{"compound": "ordered Hg0.8Zn0.2Te", "space_group": "I-4m2, no. 119", "method": "DFT (PBE)", "ΔEf [eV per atom]": -0.21}
{"compound": "N2OSiTi", "space_group": "Cc, no. 9", "system": "+1% uniaxial strain along [001]", "method": "DFT-LDA", "calculated min. direct gap [eV]": 2.366}
{"compound": "GaAlSbBi", "space_group": "P3m1", "method": "PW91", "remark": "doubtful", "G_Hill [GPa]": 22.92, "polycrystalline Young's modulus (Hill) [GPa]": 58.27, "elastic modulus C11 [GPa]": 75.35, "elastic modulus C12 [GPa]": 32.67, "elastic modulus C13 [GPa]": 18.64, "elastic modulus C33 [GPa]": 91.04}
{"compound": "h-boron nitride", "space_group": "P6_3/mmc, no. 194", "system": "+2.4% uniaxial strain along [11-20]", "method": "GFN1-xTB (tight binding)", "calculated band gap Eg [eV]": 3.28, "expt.": "unstrained BN (hexagonal, P63/mmc): band gap = 6.4 eV (approximate)"}